alpha-Al2O3 (R-3c), substitutional C on the O site adjacent to substitutional Ga on the Al site, charge state -2, C1 symmetry by HSE06 at r2SCAN's lattice (remark: the structure may be metastable in r2SCAN) => carbon–gallium bond distance in the defect center 1.859 Å